Simulation summary

Q: What does G0W0@ωB97X-D3(BJ)//ωB97X-D3(BJ) give for gaseous Ta(CH2SiMe3)Cl4 (name: tetrachloro(trimethylsilylmethyl)tantalum) (remark: not checked against measurements)?
A: The negative of the energy of occupied level 19 relative to vacuum, counted from the highest, degenerate levels grouped is 23.3 eV, the negative of the energy of occupied level 20 relative to vacuum, counted from the highest, degenerate levels grouped is 24.5 eV and the negative of the energy of occupied level 21 relative to vacuum, counted from the highest, degenerate levels grouped is 25.3 eV.

Task: estimate the G0W0@ωB97X-D3(BJ)//ωB97X-D3(BJ) result for gaseous Mn(OH)(hfac) (name: (hexafluoroacetylacetonato)(hydroxo)manganese) (remark: not checked against measurements).
Answer: negative of the energy of occupied level 19 relative to vacuum, counted from the highest, degenerate levels grouped 15.7 eV, negative of the energy of occupied level 20 relative to vacuum, counted from the highest, degenerate levels grouped 15.8 eV, negative of the energy of occupied level 21 relative to vacuum, counted from the highest, degenerate levels grouped 16.3 eV, negative of the energy of occupied level 22 relative to vacuum, counted from the highest, degenerate levels grouped 16.3 eV, negative of the energy of occupied level 23 relative to vacuum, counted from the highest, degenerate levels grouped 16.3 eV and negative of the energy of occupied level 24 relative to vacuum, counted from the highest, degenerate levels grouped 17.1 eV

Task: estimate the G0W0@ωB97X-D3(BJ)//ωB97X-D3(BJ) result for gaseous OMCTS (name: octamethylcyclotetrasiloxane) (remark: not checked against measurements).
Answer: negative of the energy of occupied level 19 relative to vacuum, counted from the highest, degenerate levels grouped 22.1 eV, negative of the energy of occupied level 20 relative to vacuum, counted from the highest, degenerate levels grouped 22.7 eV, negative of the energy of occupied level 21 relative to vacuum, counted from the highest, degenerate levels grouped 29.5 eV, negative of the energy of occupied level 22 relative to vacuum, counted from the highest, degenerate levels grouped 30.2 eV and negative of the energy of occupied level 23 relative to vacuum, counted from the highest, degenerate levels grouped 30.9 eV

Task: estimate the G0W0@ωB97X-D3(BJ)//ωB97X-D3(BJ) result for gaseous Fe(OAc)3 (name: tris(acetato)iron) (remark: not checked against measurements).
Answer: negative of the energy of occupied level 19 relative to vacuum, counted from the highest, degenerate levels grouped 16.9 eV, negative of the energy of occupied level 20 relative to vacuum, counted from the highest, degenerate levels grouped 17.1 eV, negative of the energy of occupied level 21 relative to vacuum, counted from the highest, degenerate levels grouped 17.4 eV, negative of the energy of occupied level 22 relative to vacuum, counted from the highest, degenerate levels grouped 18.5 eV, negative of the energy of occupied level 23 relative to vacuum, counted from the highest, degenerate levels grouped 18.5 eV and negative of the energy of occupied level 24 relative to vacuum, counted from the highest, degenerate levels grouped 18.9 eV

Task: estimate the G0W0@ωB97X-D3(BJ)//ωB97X-D3(BJ) result for gaseous Ru(allyl)(CO) (name: (allyl)(carbonyl)ruthenium) (remark: not checked against measurements).
Answer: negative of the energy of occupied level 19 relative to vacuum, counted from the highest, degenerate levels grouped 25.2 eV and negative of the energy of occupied level 20 relative to vacuum, counted from the highest, degenerate levels grouped 33.6 eV

Q: What does G0W0@ωB97X-D3(BJ)//ωB97X-D3(BJ) give for gaseous Si(tBu)F2 (name: (tert-butyl)difluorosilicon) (remark: not checked against measurements)?
A: The negative of the energy of occupied level 19 relative to vacuum, counted from the highest, degenerate levels grouped is 22.7 eV, the negative of the energy of occupied level 20 relative to vacuum, counted from the highest, degenerate levels grouped is 25.8 eV and the negative of the energy of occupied level 21 relative to vacuum, counted from the highest, degenerate levels grouped is 37.1 eV.

Q: What does G0W0@ωB97X-D3(BJ)//ωB97X-D3(BJ) give for gaseous VH(vinyl)3 (name: hydridotrivinylvanadium) (remark: not checked against measurements)?
A: The negative of the energy of occupied level 19 relative to vacuum, counted from the highest, degenerate levels grouped is 19.2 eV, the negative of the energy of occupied level 20 relative to vacuum, counted from the highest, degenerate levels grouped is 23.2 eV and the negative of the energy of occupied level 21 relative to vacuum, counted from the highest, degenerate levels grouped is 24.6 eV.

Task: estimate the G0W0@ωB97X-D3(BJ)//ωB97X-D3(BJ) result for gaseous MoCl5(thf) (name: pentachloro(tetrahydrofuran)molybdenum) (remark: not checked against measurements).
Answer: negative of the energy of occupied level 19 relative to vacuum, counted from the highest, degenerate levels grouped 13.8 eV, negative of the energy of occupied level 20 relative to vacuum, counted from the highest, degenerate levels grouped 14.4 eV, negative of the energy of occupied level 21 relative to vacuum, counted from the highest, degenerate levels grouped 14.5 eV, negative of the energy of occupied level 22 relative to vacuum, counted from the highest, degenerate levels grouped 14.5 eV, negative of the energy of occupied level 23 relative to vacuum, counted from the highest, degenerate levels grouped 15.3 eV and negative of the energy of occupied level 24 relative to vacuum, counted from the highest, degenerate levels grouped 16.0 eV